La_Sr-doped cubic SrTiO3 (Pm-3m) at 3.7% Sr-site occupancy (6.2×10^20 cm^-3), neutral dopants arranged periodically, fixed undoped r2SCAN cell, without spin-orbit interaction; TASK on r2SCAN geometries (remark: the same calculation in HSE06 missed its lab check; forms that distort the whole host were lower); computed shift in bandgap energy from the undoped to the doped crystal (host-like band edges): 0.079 eV
GaN, Li atom occupying a Ga lattice site adjacent to a Fe atom occupying a Ga lattice site, charge +1, spin 3, about Cs symmetry, nucleus: N with 3 Ga at 1.95 to 1.96 Å and 1 Li at 2.20 Å, 3.85 Å from the atom with the most spin, mean of 2 alike; hybrid DFT (HSE06) (remark: may be spin-contaminated); principal component of A(¹⁴N) with the smallest absolute value: -1.75 MHz; ¹⁴N principal hyperfine coupling constant (middle by magnitude): -1.79 MHz; principal ¹⁴N hyperfine coupling constant of largest magnitude: 15.9 MHz; core spin-polarisation contribution to the ¹⁴N Fermi contact term: -5.98 MHz